DFT results

MnPtCu2 in P4/mmm, neutral Pt vacancy, 32-atom cell / PBEsol+DMFT / largest screened d-shell local moment in the paramagnetic phase: 3.868 Bohr magnetons / instantaneous d-shell moment (maximum over sites): 3.962 Bohr magnetons